When RuNiSi (space group F-43m) is calculated with GGA-PBE, the density is 7.442 g/cm³, the mean distance to the nearest neighbour is 2.388 Å, the lattice constant a is 5.514 Å and the mean distance from the Ru site to its 4 nearest neighbours is 2.388 Å.
We ran GGA-PBE on Mg6HgS7 (space group R-3m) and found that its density is 3.675 g/cm³, its mean distance to the nearest neighbour is 2.629 Å, its lattice constant a is 3.731 Å, its lattice constant c is 64.17 Å and its mean distance from the Hg site to its 6 nearest neighbours is 2.760 Å.
We ran GGA-PBE on LuBiAl2O6 (space group P4/mmm) and found that its density is 8.530 g/cm³, its mean distance to the nearest neighbour is 2.016 Å, its lattice constant a is 5.283 Å, its lattice constant c is 3.724 Å and its mean distance from the Bi site to its 12 nearest neighbours is 2.664 Å.
When Ga5Sb4As (space group R3m) is calculated with LDA, the density is 5.667 g/cm³, the mean distance to the nearest neighbour is 2.563 Å, the lattice constant a is 4.228 Å, the lattice constant c is 51.70 Å and the mean distance from the Sb site to its 4 nearest neighbours is 2.608 Å.
We ran PBE+D3(BJ) on InGaO2 (space group R3m) and found that its density is 5.757 g/cm³, its mean distance to the nearest neighbour is 1.986 Å, its lattice constant a is 3.222 Å, its lattice constant c is 20.85 Å and its mean distance from the O site to its 3 nearest neighbours is 2.050 Å.
We ran GGA-PBEsol on SbS2 (space group C2/c) and found that its density is 4.436 g/cm³, its mean distance to the nearest neighbour is 2.519 Å, its lattice constant a is 15.01 Å, its lattice constant b is 5.762 Å, its lattice constant c is 6.639 Å and its β of the conventional cell is 104.3 °.
We ran GGA-PBE on CdHgS2 (space group C2) and found that its density is 6.563 g/cm³, its mean distance to the nearest neighbour is 2.460 Å, its lattice constant a is 20.40 Å, its lattice constant b is 4.152 Å, its lattice constant c is 7.202 Å and its β of the conventional cell is 110.2 °.
We ran GGA-PBE on ZnGa2 (space group I4/mcm) and found that its density is 6.311 g/cm³, its mean distance to the nearest neighbour is 2.680 Å, its lattice constant a is 6.447 Å, its lattice constant c is 5.186 Å and its mean distance from the Ga site to its 15 nearest neighbours is 3.134 Å.
We ran GGA-PBEsol on In3PAs2 (space group P3m1) and found that its density is 5.327 g/cm³, its mean distance to the nearest neighbour is 2.591 Å, its lattice constant a is 4.257 Å, its lattice constant c is 10.44 Å and its mean distance from the In site to its 4 nearest neighbours is 2.608 Å.
When WAlN2 (space group P3m1) is calculated with GGA-PBE, the density is 8.787 g/cm³, the mean distance to the nearest neighbour is 1.907 Å, the lattice constant a is 2.997 Å, the lattice constant c is 5.804 Å and the mean distance from the Al site to its 4 nearest neighbours is 1.860 Å.
We ran GGA-PBEsol on TiTaO4 (space group P-4m2) and found that its density is 8.053 g/cm³, its mean distance to the nearest neighbour is 1.977 Å, its lattice constant a is 3.459 Å, its lattice constant c is 5.047 Å and its mean distance from the Ti site to its 4 nearest neighbours is 1.987 Å.
When SiSe2 (space group P63/mmc) is calculated with PBE+D3(BJ), the density is 5.217 g/cm³, the mean distance to the nearest neighbour is 2.548 Å, the lattice constant a is 3.468 Å, the lattice constant c is 11.37 Å and the shortest distance from Si to another atom is 2.548 Å. As measured, SiSe2 (phase not stated) has a density of 3.665 g/cm³.
When CdPbSeTe (space group P3m1) is calculated with GGA-PBE, the density is 5.810 g/cm³, the mean distance to the nearest neighbour is 2.853 Å, the lattice constant a is 4.451 Å, the lattice constant c is 8.765 Å and the mean distance from the Pb site to its 4 nearest neighbours is 3.131 Å.
We ran GGA-PBE on Ge2Sn5C5 (space group Cm) and found that its density is 5.857 g/cm³, its mean distance to the nearest neighbour is 1.984 Å, its lattice constant a is 20.93 Å, its lattice constant b is 3.088 Å, its lattice constant c is 7.150 Å and its β of the conventional cell is 101.4 °.
When Mn3Sn (space group P63/mmc) (magnetic moments reversed on every other (0001) plane) is calculated with GGA-PBE, the density is 8.420 g/cm³ and the mean distance to the nearest neighbour is 2.561 Å.
When AuAlNI (space group R3m) is calculated with r²SCAN+D3(BJ), the density is 7.388 g/cm³, the mean distance to the nearest neighbour is 2.447 Å, the lattice constant a is 3.101 Å, the lattice constant c is 29.54 Å and the mean distance from the Al site to its 3 nearest neighbours is 1.793 Å.